1. clean Si(100)-p(2×2) buckled-dimer surface after addition of 1.7 F atoms per nm², recoil ejection of SiF from the surface, one run with SiF recoiling as a unit at an initial 8.285 eV along the outward normal, bound to the surface by 3 Si–Si bonds, its Si starting 1.51 Å below the uppermost atom, 1.18 nm² supercell at 0 K: r2SCAN molecular dynamics force pulling the SiF back (at 99.76 fs) 0.52 eV/Å, force pulling the SiF back (at 122.62 fs) 0.24 eV/Å
2. β-Si3N4(0001) with 6.0 F and 6.0 NH per nm², recoil ejection of SiF from the surface, kick 25° from the outward normal at a random open azimuth to the group SiF as a whole, which has 3 Si-N bonds to the surface and whose Si lies 1.28 Å below the highest atom, 1.50 nm² cell at 0 K, one trajectory after a recoil of 21.89 eV: r2SCAN molecular dynamics force pulling the SiF back (at 69.57 fs) 1.97 eV/Å, force pulling the SiF back (at 92.06 fs) 1.75 eV/Å, force pulling the SiF back (at 125.03 fs) 0.17 eV/Å
3. α-cristobalite SiO2(101) at a coverage of 4.9 F/nm², recoil ejection of SiF from the surface, one run with SiF recoiling as a unit at an initial 24.24 eV along the outward normal, bound to the surface by 3 Si–O bonds, its Si starting 1.45 Å below the uppermost atom, 1.63 nm² supercell at 0 K: r2SCAN molecular dynamics force pulling the SiF back (at 61 fs) 1.18 eV/Å, force pulling the SiF back (at 74.42 fs) 0.92 eV/Å, force pulling the SiF back (at 89.19 fs) 0.39 eV/Å
4. Si0.5Ge0.5(100)-(2×1), with one H on each dimer atom, then modified (H replaced by F: 1.6 per nm²), recoil ejection of SiF from the surface, one run with SiF recoiling as a unit at an initial 7.469 eV along the outward normal, bound to the surface by 3 Si–Ge bonds, its Si starting 1.53 Å below the uppermost atom, 1.22 nm² supercell at 0 K: r2SCAN molecular dynamics force pulling the SiF back (at 110.8 fs) 0.58 eV/Å, force pulling the SiF back (at 139.3 fs) 0.46 eV/Å, force pulling the SiF back (at 173.8 fs) 0.29 eV/Å